{"formula": "CoVTa", "sg": "Amm2", "xc": "r²SCAN", "volume [Å³ per atom]": 13.8}
{"formula": "Rh10GeAs4", "sg": "R-3m", "case": "He_i center", "xc": "r²SCAN", "binding energy Eb of one inserted He atom [eV]": -1.79, "excess volume of the cell with one added He atom over the pristine cell [Å3]": 3.4, "He-induced change in net cell magnetic moment (one atom added) [μB]": 0.00}
{"formula": "Sn4CoV", "sg": "I422", "xc": "r²SCAN", "modulus of rigidity [GPa]": 55, "Young's modulus E [GPa]": 137}
{"formula": "Al7GaZn16Cu8S32", "sg": "I-42m", "xc": "B3LYP", "volume [Å³ per atom]": 20.1}